Simulation summary

Task: estimate the PBEsol + defect scattering theory result for interstitial F in Ni2Al3 [P-3m1] (having pushed one Ni off its site) (remark: not checked against measurements; less reliable, as a host atom has left its site).
Answer: residual resistivity in the dilute limit (averaged over directions) 28.2 μΩ cm per at.%